Computed values

EAM (force field) gives the Fe-Pt-Ni compound FePt₃Ni₂ in P1 (P1 configuration) a cell volume per atom of 12.7 A^3/atom.

HSE gives SiTe₂ (silicon ditelluride) in I4/mcm (at p = 3 GPa) a computed Eg of 0.00 eV.

r²SCAN gives the Ag-Cu-Zn compound AgCu₃Zn₄ in P4/mmm (uniaxial strain ∥ [001]: -1.5%) a unit-cell parameter a of 3.998 angstrom, a lattice parameter c of 6.613 angstrom, a mass density of 8.799 g/cm3, an average nearest-neighbor distance ⟨dNN⟩ of 2.563 angstrom and a maximum first-shell bond length around silver of 2.827 angstrom.

GGA-PBEsol predicts that the Ca-V-In compound CaV₂In₄ in I4/mmm (remark: not the ground state) has a cell volume per atom of 20.0 A^3/atom.